Calculated properties

r2SCAN+rVV10 run on isolated Cu adatom on NH-terminated TiN(111) (1 ML NH on the sites of the next N layer) (remark: an idealized termination) finished: distance to the nearest N atom (at the easiest hop's saddle) = 2.07 Å, height above the clean surface's outermost atom (at the easiest hop's saddle) = 0.20 Å, Bader charge (at the easiest hop's saddle) = 0.51 e, magnitude of its Hirshfeld spin moment (at the easiest hop's saddle) = 0.00 μB